DFT results

HSE06 predicts that CdAl$_2$SiAs$_4$ [I$\bar{4}$] has a calculated energy gap of 1.63 eV.
r2SCAN gives Cu as a dilute alloying solute in Zr$_2$BN [Cmcm] an E$_{sol}$(Cu) of 0.69 eV, an enthalpy of dissolution per Cu atom at saturation of 1.12 eV, a misfit volume of Cu of 7.9 Å^3 and a heat of solution at saturation minus that from the element of 0.43 eV.
HSEsol predicts that Ag16PbMg8Ge7Se32 [P-4] has a calculated energy gap of 1.27 eV.
r2SCAN gives WSi2P4 [P21/m] a lowest antisite pair formation energy of 4.19 eV.
r2SCAN gives Ca$_3$FeO$_4$ [Cm] an average volume per atom of 12.7 A^3/atom.
r2SCAN+rVV10 gives PtSnTe [Pca21] (remark: without spin-orbit coupling) a calculated energy gap of 0.07 eV.
HSE06 gives Li$_2$Mg$_2$O$_3$ [R$\bar{3}$m] a calculated E$_g$ (direct) of 6.66 eV.
vdW-DF-cx predicts that Pt$_2$B [P$\bar{3}$m1] has a magnetic moment per atom of 0.00 Bohr magnetons per atom.
r2SCAN predicts that MnN [Fm$\bar{3}$m] (nonmagnetic calculation) has an average volume per atom of 7.9 A^3/atom.
r2SCAN predicts that ZnBeS2 [P41212] has a rigidity modulus of 34 GPa and a modulus of elasticity of 89 GPa.
r2SCAN gives Cu4GaTi3Ru4O24 [Immm] a magnetic moment per atom of 0.00 Bohr magnetons per atom.
the study of a defect (r2SCAN+rVV10, against HSE06's band edges) gives Zr on the Al site in delafossite AgAlO$_2$ [R$\bar{3}$m] a formation energy of the defect with the Fermi level at mid-gap, under growth conditions that favour it of 2.37 eV.
r2SCAN gives Lu2Sn2O7 [Fd-3m] a crystallographic density D$_x$ of 8.50 g/cm³, an energy relative to competing phases of -18 meV atom⁻¹ and an E$_{coh}$ of 5.98 eV per atom.
r2SCAN predicts that Hf$_3$O [Cmmm] has a rigidity modulus of 95 GPa and a modulus of elasticity of 236 GPa.
r2SCAN predicts that Co$_2$WGa [Fm$\bar{3}$m] has a bulk modulus B$_0$ of 238 GPa.
r2SCAN predicts that AlN [Cmc2$_1$] has a magnetic moment per atom of 0.00 Bohr magnetons per atom.
r2SCAN predicts that Zn$_5$InTe$_6$ [R3m] has an enthalpy of formation of -0.52 eV per atom.
r2SCAN gives the (100) surface plane of Tb$_5$NiBi$_2$ [Pnma] a surface energy σ of 0.96 J/m2.
r2SCAN gives the (11$\bar{2}$0) surface plane of FeAl [R$\bar{3}$m] a vacuum work function of 4.47 eV.
r2SCAN predicts that Cr$_2$(TeO$_3$)$_3$ [P$\bar{3}$c1] (remark: the magnetic order is undecided) has a magnetic moment per atom of 0.00 Bohr magnetons per atom.
r2SCAN predicts that Li$_2$Hf$_3$N$_4$ [P6$_3$mc] has a bulk modulus B$_0$ of 180 GPa.
r2SCAN predicts that KSc2TiO4 [R-3m] (no spin) has an average volume per atom of 11.9 A^3/atom.
r2SCAN gives LiAlC [F$\bar{4}$3m] a crystallographic density D$_x$ of 2.61 g/cm³, an energy relative to competing phases of 30 meV atom⁻¹ and an E$_{coh}$ of 4.47 eV per atom.
r2SCAN predicts that Hf$_2$Ta$_4$C$_5$ [P3$_1$12] has an average volume per atom of 12.4 A^3/atom.